Calculated properties

Within DFT-PBEsol, Cd3Hg2ZnTe6 (Cm) (-1.5% biaxial strain in the (001) plane) is found to have an elastic strain energy of 3.540 meV/atom and an average in-plane stress (tensile positive) of -1.076 GPa.

Within Tersoff (force field), wurtzite ZnO (P63mc) (+2.4% biaxial strain in the (10-10) plane) is found to have an elastic strain energy of 9.489 meV/atom and an average in-plane stress (tensile positive) of 5.350 GPa.

trigonal Mo2SSe3 (#156) (+3% (0001) biaxial strain) was studied in PET-OMat-S+D3(BJ) (machine-learned potential), where its elastic strain energy equals 23.14 meV/atom and its average in-plane stress (tensile positive) equals 6.247 GPa.

Within PET-OMat-S+D3(BJ) (machine-learned potential), WTi2S2Se4 (P3m1) (-3% biaxial strain in the (0001) plane) is found to have an elastic strain energy of 23.94 meV/atom and an average in-plane stress (tensile positive) of -6.336 GPa.

monoclinic Hf5TiRh8In2 (#10) (+2.4% (100) biaxial strain) was studied in PET-OMAD-S (machine-learned potential), where its elastic strain energy equals 13.94 meV/atom and its average in-plane stress (tensile positive) equals 5.439 GPa.

Within MACE-MPA-0 (machine-learned potential), Pb2Sn2SeS3 (Cmmm) (-0.5% uniaxial strain along [001]) is found to have an elastic strain energy of 0.089 meV/atom and a uniaxial stress (+ tensile, − compressive) of -0.216 GPa.

trigonal Ni5Ag3In4 (#156) (uniaxially strained by +1.5% along [11-20]) was studied in DFT-r2SCAN (remark: doubtful), where its elastic strain energy equals 0.160 meV/atom.

stannite Cu2CdGeTe4 (-1.2% (001) biaxial strain) was studied in DFT-PBEsol, where its elastic strain energy equals 1.652 meV/atom and its average in-plane stress (tensile positive) equals -0.766 GPa.

Within PET-OMat-S (machine-learned potential), Ruddlesden-Popper Sr2TiO4 (I4/mmm) (+3% uniaxial strain along [110]) is found to have an elastic strain energy of 6.916 meV/atom and a uniaxial stress (+ tensile, − compressive) of 5.215 GPa.

Within PBEsol+D3(BJ), trigonal CdHgSSe (#156) (-2.4% (0001) biaxial strain) is found to have an elastic strain energy of 7.370 meV/atom and an average in-plane stress (tensile positive) of -1.863 GPa.

Within DFT-r2SCAN, orthorhombic Cs2PbTe2 (#72) (-2.4% (001) biaxial strain) is found to have an elastic strain energy of 5.674 meV/atom and an average in-plane stress (tensile positive) of -0.744 GPa.

Within r2SCAN-L, tetragonal Li4OBr2 (#139) (+2% (110) biaxial strain) (remark: doubtful: the differences between the cells may be largely numerical noise or rounding) is found to have an elastic strain energy of 1.523 meV/atom.

tetragonal AgPtCuAl5 (#99) (uniaxially strained by -0.75% along [001]) was studied in SevenNet-l3i5 (machine-learned potential), where its elastic strain energy equals 0.166 meV/atom and its uniaxial stress (+ tensile, − compressive) equals -0.466 GPa.

Within DFT-r2SCAN, YAlGeO5 (Pbam) (+3.38% shear strain between [100] and [001]) is found to have an elastic strain energy of 4.297 meV/atom and a τ of 3.828 GPa.

monoclinic HfZr2PdNi3Sb4 (#6) (-1.6% (001) biaxial strain) was studied in PET-OMat-S (machine-learned potential), where its elastic strain energy equals 4.758 meV/atom and its average in-plane stress (tensile positive) equals -2.496 GPa.

Within DFT-PBEsol, trigonal Mg3Nb6O11 (#164) ((10-10) biaxial strain, ε_∥ = +1.5%, ε_⊥ = 0) is found to have an elastic strain energy of 6.723 meV/atom and an average in-plane stress (tensile positive) of 6.408 GPa.

Within DFT-PBEsol, cubic CePt4In (#216) (-1% (001) biaxial strain) is found to have an elastic strain energy of 2.851 meV/atom and an average in-plane stress (tensile positive) of -2.573 GPa.

Co5Ni (Cmmm) (+1.6% uniaxial strain along [100], other dimensions held) was studied in SevenNet-0 (machine-learned potential), where its elastic strain energy equals 1.757 meV/atom and its uniaxial stress (+ tensile, − compressive) equals 3.304 GPa.

Within PET-OMAD-S (machine-learned potential), Mg2Cd5STe6 (Cm) (+2% uniaxial strain along [010], other dimensions held) is found to have an elastic strain energy of 2.376 meV/atom and a uniaxial stress (+ tensile, − compressive) of 1.165 GPa.

Within PET-OMat-S (machine-learned potential), rhombohedral La2YNi9 (#166) (+3.38% [0001]/[1-100] shear strain) is found to have an elastic strain energy of 2.350 meV/atom and a τ of 1.495 GPa.

Within N12, orthorhombic In3GaAs2Sb2 (#38) (-1% (010) biaxial strain) is found to have an elastic strain energy of 1.971 meV/atom and an average in-plane stress (tensile positive) of -1.000 GPa.

Within MACE-MPA-0 (machine-learned potential), orthorhombic SnGe2SiO8 (#65) (uniaxially strained by +0.8% along [010]) is found to have an elastic strain energy of 0.722 meV/atom and a uniaxial stress (+ tensile, − compressive) of 2.920 GPa.

hexagonal Sc3RuCoGa4 (#174) (-0.8% (0001) biaxial strain) was studied in SevenNet-l3i5 (machine-learned potential), where its elastic strain energy equals 1.037 meV/atom and its average in-plane stress (tensile positive) equals -1.243 GPa.

Within PET-OMAD-S+D3(BJ) (machine-learned potential), monoclinic In2Al5GaTe4S4 (#8) (+1.2% (100) biaxial strain) is found to have an elastic strain energy of 1.498 meV/atom and an average in-plane stress (tensile positive) of 0.802 GPa.